Computed values

Compound	Space group	Functional	Remark	Highest phonon wavenumber at q = 0 (without LO–TO splitting) [cm⁻¹]
Ca3Mg2Cu2As4	P-3m1	SevenNet-l3i5 (machine-learned potential)	without LO-TO splitting	259